First-principles data

Formula  Functional  Remark  Energy change on moving the defect from bulk MoSi₂ to the boundary (negative if energetically favourable) [eV]
diffusion of the pair of substitutional Ni and a vacancy on Si sites along the (114)[1-10] symmetric tilt grain boundary in C11b MoSi2  r2SCAN  not checked against measurements; may be too low, as the bulk's cell is small  -5.40